First-principles data

At the rev-vdW-DF2 level, Ru(acac)3 adsorbed on Ru(0001) precovered with 5.0 CH3 per nm² (1.59 nm² cell, acac: acetylacetonate) shows a shortest H-Ru distance (adsorbate H, surface Ru) of 2.01 angstrom, a shortest O-Ru distance (adsorbate O, surface Ru) of 2.09 angstrom, a shortest C-Ru distance (adsorbate C, surface Ru) of 2.19 angstrom, a longest C–C bond in the adsorbed species of 1.52 angstrom, a largest Ru-O bond length inside the adsorbate of 2.08 angstrom and a largest C-O bond length inside the adsorbate of 1.42 angstrom.